First-principles data

At the r2SCAN meta-GGA level, tetragonal spinel Cu2GeO4(112) surface (terminated by a half-occupied layer of O, with a half-occupied layer of Cu, a half-occupied layer of O and O beneath) shows an occupied surface-state energy referenced to the valence band top of 0.19 eV, an unoccupied surface-state position below the conduction band edge of 0.90 eV and a mean tensile surface stress (τ_11 + τ_22)/2 of -0.3 N/m.

At the r2SCAN meta-GGA level, the (110) surface of BaCaGa4O8 (Imm2) (ending in half a plane of Ba over GaO) shows an occupied surface-state energy referenced to the valence band top of 1.05 eV and a mean tensile surface stress (τ_11 + τ_22)/2 of -0.1 N/m.